DFT results

Task: estimate the DFT-r2SCAN result for monoclinic NaS5Tl (space group Cm).
Answer: CBM effective mass 0.67 m_0